At the PBEsol with Hubbard-I f levels level, hexagonal Eu2NBr (P6_3/mmc, No. 194) shows a calculated gap in the Hubbard-I limit, where it is zero or a 4f level sets it of 0.6 eV.
At the r²SCAN level, monoclinic MnPtC3N3 (C2/m, No. 12) shows a calculated band gap of 0.00 eV.